WRh2 [Cmcm]; GGA-PBEsol; K0: 319 GPa
GaSiAsSe [P-3m1]; PBEsol, with HSE06's band energies; acoustic-phonon contribution to the hole resistivity, to the nearest 5%: 15 %; momentum relaxation time τm for holes: 50 fs; μh along c (tetragonal, trigonal or hexagonal): 540 cm²/(V s); μp along the axis of maximum hole mobility, from full matrix elements: 540 cm²/(V s); magnitude of the Seebeck coefficient at a hole concentration of 10¹⁸ cm⁻³ in that model: 360 uV/K; m*_DOS,h (HSE06 bands): 0.49 m_0
Lu2Ge3O9 [P213], compare: mixture; LDA; band gap calculated within the local density approximation: 3.86 eV
AgCu2PSe4 [Pmn21], temperature: 300; Boltzmann equation in PET-MAD, on a structure that the potential relaxed and DFT didn't; mean LTC at 300 K (phonon Boltzmann equation, machine-learned force field): 0.66 W/(m·K); largest principal value of the lattice thermal conductivity tensor at 300 K (machine learning interatomic potential, phonon BTE): 0.73 W/(m·K); lowest directional lattice thermal conductivity at 300 K from the Boltzmann transport equation with a machine-learning interatomic potential: 0.60 W/(m·K); max/min LTC anisotropy at 300 K (MLIP-BTE): 1.22; average isotopically pure lattice thermal conductivity at 300 K (BTE, machine-learning potential): 0.67 W/(m·K); average phonon linewidth as a percentage of frequency at 300 K from a BTE calculation with a machine learning potential (MLP): 6.59 %